When GaLaS4Sr in P21/m, monoclinic is calculated with r²SCAN+rVV10 shifted to the HSE06 gap, the calculated absorption onset energy minus bandgap is 1.09 eV, the E_onset (direct absorption, α = 10/μm) is 3.97 eV, the α_dir(589 nm) is 0.00 per μm and the η_max of an ideal 0.5 μm thick solar cell (direct transitions only) is 1.4 %.